Calculated properties

Within PBE, rhombohedral ZrHfSnSrO₆ [R3m, no. 160] is found to have a formation energy of -2.92 eV per atom.